Computed values

r2SCAN+rVV10 gives polar orthorhombic (Pca21) Hf0.5Zr0.5O2 with Gd on 6.25% of the cation sites, Ce on 3.12% of the cation sites and compensating vacancies on 1.56% of the O sites (stress-free, one quasi-random Zr15Hf14Gd2CeO63 cell, uniform polarization reversal with oxygen crossing the cation planes, through Pbcm) a mean travel of the anions relative to the cations of 0.721 Å and an effective charge of an anion over its travel of -2.04 e.
LDA gives the 8-formula-unit anatase TiO2 cell containing 1 Be_Ti and 1 oxygen vacancy (V_O) (lowest in energy of the arrangements tried, cell shape and volume relaxed) (remark: the same calculation in r2SCAN+rVV10 missed its lab check; these methods wrongly put other TiO2 phases below rutile) an energy relative to the rutile phase of -8.2 meV per formula unit.
r2SCAN predicts that a Zn atom (neighbours O at 1.98, 2.08, 2.09 and 2.16 Å; nearest metal Zn at 2.75 Å; 1.79 Å from the defect) at an O vacancy (charge +1; the missing O was bonded to 2 Ga and 1 Zn; nearest metals Ga at 1.6 Å, Zn at 1.8 Å, Ga at 2.0 Å, Ga at 3.3 Å and Ga at 3.4 Å) in amorphous 1:1:4 indium-gallium-zinc oxide (remark: not checked against measurements; a learned potential made the glass; it may ionize in a larger cell; the isotropic part lacks core polarization; this form is never the stable one in HSE06) has an isotropic ⁶⁷Zn hyperfine coupling of 86.0 MHz, a principal ⁶⁷Zn hyperfine value (smallest in size) of 79.0 MHz, a principal ⁶⁷Zn hyperfine value (middle in size) of 84.0 MHz and a principal ⁶⁷Zn hyperfine value (largest in size) of 94.0 MHz.
ωB97M-V//ωB97X-D3(BJ) predicts that gaseous BBr2BBr (remark: not checked against measurements) has an adiabatic ionization energy of 7.44 eV.
r2SCAN on r2SCAN+rVV10 geometries predicts that the reaction Si-O + H2O → Si-OH + H-O of one molecule with one Si-O bond in amorphous SiO2 containing one OH for every six silicon atoms (simulated as Si36O75H6) (representative scissile bond of 1.62 Å, attacked Si center 4-fold coordinated by O, departing O 2-fold by Si with a bond angle of 131°) (remark: barely checked against measurements; the glass is a bond-switching model; probably about 0.2 eV too low, to judge by coupled cluster on molecules) has a transition-state energy (relative to the free gas and the empty glass) of 1.38 eV and an activation barrier (from the molecule's lowest state beside the bond) of 1.48 eV.
PBEsol on rescaled r2SCAN geometries gives an unsupported Ø 0.43 nm nanowire with [2-1-10] axial orientation, made of tungsten monocarbide (WC) (P-6m2) (4 atoms per unit cell, composition W2C2) (remark: partly reconstructed from the ideal cut) a density of states at the Fermi level of 0.442 states/(eV atom).
transition-state theory on r2SCAN-D4//PBE0-D3(BJ) predicts that the gas-phase reaction SiH3Cl + H2O → SiH3(OH) + HCl (remark: not checked against measurements; the barrier from the reactants' complex may be much higher) has a log10 of the rate per molecule in s⁻¹ under 100 Pa of the co-reactant (200 °C) of -5.5, a log10 of the rate per molecule in s⁻¹ under 100 Pa of the co-reactant (300 °C) of -4.0 and a log10 of the rate per molecule in s⁻¹ under 100 Pa of the co-reactant (400 °C) of -2.9.
PBEsol on r2SCAN+rVV10 geometries gives the short-circuited Pd/BaTiO3/Pd heterostructure (tetragonal P4mm film, all layers (001)-oriented) (17 cation planes thick, ending in BaO, fcc Pd strained to fit the film, abrupt single-domain model) (remark: the same calculation in HSE06 missed its lab check) an electron barrier (interface that the polarization points away from) of 1.04 eV, an electron barrier (interface that the polarization points toward) of 0.79 eV, a hole barrier (interface that the polarization points away from) of 0.78 eV and a hole barrier (interface that the polarization points toward) of 1.03 eV.
ωB97M-V//r2SCAN+rVV10 predicts that atomic N adsorbed on amorphous SiO2 with 4.1 F per nm² (coverage of 0.69 nm⁻²) (remark: not checked against measurements; distant slab atoms move, so it may depend on the cell's size; one small patch, and a learned potential made the glass; the surface is metastable, as it has a lower form; a bond of the surface opens) has an adsorption energy (negative if bound) of -0.68 eV and an adsorption energy (against half a free N2 molecule) of 4.33 eV.
ωB97M-V/SMD//B3LYP-D4 predicts that hydrolytic cleavage of the silicon–carbon bond of the low-k organosilicate model compound SiF3-CH3 by H3O⁺ in aqueous acid (plus 2 explicit H2O, etchant conc. 1 M, proceeding associatively) (remark: this method missed its lab check; probably too high, as the hydronium must stay beside the bond) has an electronic energy of the reactant complex relative to the separated reactants of -12.8 kJ/mol, an electronic energy of the first transition state relative to the separated reactants (Si-O forms) of 9.4 kJ/mol, an electronic energy of the intermediate relative to the separated reactants (adduct) of 7.6 kJ/mol, an electronic energy of the second transition state relative to the separated reactants (Si-O forms, Si-C breaks and 2 H transfers) of 142.0 kJ/mol and an electronic energy of the product complex relative to the separated reactants of -68.8 kJ/mol.
r2SCAN+rVV10 predicts that antipolar o-ZrO2 (Pbca) doped with 3.12 cat.% Ta and with N on 1.56% of the anion sites (fully relaxed Zr31TaO63N supercell, one special quasi-random structure) (remark: not checked against measurements) has an energy relative to the polar Pca21 phase of -12.1 meV per formula unit.
r2SCAN gives interstitial H next to interstitial O in HfO2 (Pca21) (charge +1, at a 3-fold site of O, C1 symmetry, local vibrational mode: the highest of 4, mainly a stretch of O-H) (remark: the structure may be metastable in r2SCAN) a share of the mode's kinetic energy (on the defect's H) of 0.94 and a share of the mode's kinetic energy (on an O 0.97 Å from the defect's H) of 0.06.
r2SCAN+rVV10 gives an inhibitor layer of (3-aminopropyl)triethoxysilane (bound by APTES + OH* → SiC9H22NO3* + H2O) on amorphous Al2O3 surface with an OH density of 7.2 nm⁻² (surface cell area 1.11 nm²) (remark: this method missed its lab check on layers' densities and losses; another form of the layer is likelier; one patch of a glass that a learned potential made; some protons have moved; the full layer is unfavourable at 200 °C and 100 Pa; the slab has a lower form) a reaction energy per added molecule (from 1.8 to 2.7 per nm²) of -0.16 eV and a reaction energy per added molecule (from 2.7 to 3.6 per nm²) of 1.32 eV.
optB88-vdW//rev-vdW-DF2 predicts that the reaction O2* → 2 O* on Rh(111) precovered with 9.9 O per nm² (1.01 nm² cell) (remark: the same calculation in rev-vdW-DF2 missed its lab check on clean surfaces' barriers; the layer rearranges into a higher form than its reference, and a lower one may exist; the search may have missed a lower arrangement of the layer; any barrier to entering the layer is left out) has an energy of the transition state relative to the gas-phase reactant of 0.16 eV.
r2SCAN gives the H2 interstitial in amorphous In-Ga oxide with a cation ratio of In:Ga = 1:1 (EF = E_CBM, with respect to H2(g)) (remark: a learned potential made the glass; not checked against measurements) a standard deviation over sites beside voids of the formation energy (charge 0, where H2 stays whole) of 0.18 eV.
optB88-vdW//rev-vdW-DF2 predicts that MoCl5* → MoCl4* + Cl* on Mo-precovered, Si-terminated tetragonal MoSi2(112) (19.4 Mo/nm²) (supercell area of 1.24 nm²) (remark: the same calculation in rev-vdW-DF2 missed its lab check on clean surfaces' barriers; the surface itself rearranges; the layer rearranges into a lower form than its reference; an adsorbed state may be short-lived; it may split as it lands; the saddle has no imaginary mode on a rigid slab; further bonds break past the saddle) has an activation barrier from the adsorbed reactant of 0.28 eV.